Simulation summary

Calculations on niobium-site tantalum in NaBaHfNbO$_{6}$ [F$\bar{4}$3m, cubic] (1-in-4 replacement) with PBEsol (remark: doubtful) yield a substitutional energy of -0.62 eV.